Q: What does r2SCAN+D4 give for triclinic S3 Se1 Si4 in P-1?
A: The vacuum-level shift from one side of a freestanding layer to the other is 0.04 eV.

Task: estimate the r2SCAN+rVV10 result for orthorhombic As1 In1 Se1 in Pnma.
Answer: vacuum-level shift from one side of a freestanding layer to the other 0.00 eV

Q: What does r2SCAN+D4 give for Ga2SeS in P-3m1?
A: The vacuum-level shift from one side of a freestanding layer to the other is 0.22 eV.